Simulation summary

## Ga3 Ni1 Sc1 in Pnma, #62
DFT (r2SCAN) results
Sc 3d partial density of states at the Fermi level per eV per Sc atom: 0.75
Ni 3d partial density of states at the Fermi level per eV per Ni atom: 0.35
Ga 4s partial density of states at the Fermi level per eV per Ga atom: 0.033
Ga 4p partial density of states at the Fermi level per eV per Ga atom: 0.23

## SrCa2Cl6 in P-31m
r2SCAN+rVV10 results
nearest-neighbour bond length d(Ca–Cl): 2.72 angstrom
nearest-neighbour bond length d(Sr–Cl): 2.90 angstrom

## Al1 Ga1 Pd2 Sr1 in P4/nmm, #129
DFT (r2SCAN) results
Sr 4d partial density of states at the Fermi level per eV per Sr atom: 0.53
Pd 4d partial density of states at the Fermi level per eV per Pd atom: 0.28
Ga 4s partial density of states at the Fermi level per eV per Ga atom: 0.084
Ga 4p partial density of states at the Fermi level per eV per Ga atom: 0.66
Al 3p partial density of states at the Fermi level per eV per Al atom: 0.69

## Be1 Cr1 F6 Sn1 in P1, #1
r2SCAN+U+rVV10 results
saturation magnetization: 0.38 T

## ordered Sn0.75Ge0.25Te in P4/mmm, #123, 119Sn Mössbauer parameters
r2SCAN+rVV10 results
site-averaged isomer shift δIS (CaSnO3 or SnO2 reference): 3.45 mm/s

## Cs1 Mn1 S3 in P-1, #2
r2SCAN+rVV10 results
magnetic moment at the Mn site: 3.03 Bohr magnetons

## CaCu5Si2 in Immm
DFT (r2SCAN) results
color coordinate L*: 82
CIELAB a*: 1
CIELAB b*: 21
metric chroma C*ab: 21

## Ba2 O6 Rh1 Sc1 in Fm-3m, #225
DFT (r2SCAN) results
highest O NQR frequency: 1.50 MHz

## Na4CeO4 in C2/m
DFT (r2SCAN) results
average Bader volume per Na atom: 9.4 Å3
average Bader volume per Ce atom: 16.1 Å3
average Bader volume per O atom: 19.7 Å3

## C5H7CdCl2N3O3 in P-1
r2SCAN+rVV10 results
nearest-neighbour bond length d(O–H): 0.97 angstrom
nearest-neighbour bond length d(N–H): 1.02 angstrom
nearest-neighbour bond length d(C–H): 1.08 angstrom
nearest-neighbour bond length d(C–O): 1.26 angstrom
nearest-neighbour bond length d(C–N): 1.32 angstrom
nearest-neighbour bond length d(Cd–O): 2.29 angstrom

## Na3In3SnS8 in R-3m
DFT (r2SCAN) results
me*: 0.51 m₀

## Ag1 I1 O6 Pt1 in P-31c, #163
DFT (r2SCAN) results
electric field gradient Vzz at Ag: -3.79 ×10²¹ V/m²
EFG asymmetry parameter η at the Ag site: 0.00
electric field gradient Vzz at I: 7.97 ×10²¹ V/m²
EFG asymmetry parameter η at the I site: 0.00
unsigned quadrupole coupling constant (QCC) of I: 133 MHz
highest I NQR frequency: 39.8 MHz